{"compound": "amorphous InGaZnO4 of low density (5.24 g/cm³)", "system": "O atom (bonded to 1 In, 1 Ga and 1 Zn; to 2 In, 1 Ga and 1 Zn without the defect; 2.65 Å from the defect) at interstitial H (charge +1; as a hydroxyl; nearest metals Zn at 2.5 Å, Zn at 2.6 Å, Zn at 2.6 Å, In at 2.7 Å and In at 3.2 Å)", "method": "LAK on r2SCAN geometries", "remark": "such values missed their lab check; a learned potential made the glass; includes a lasting rearrangement of the glass", "¹⁷O C_Q [MHz]": 4.53}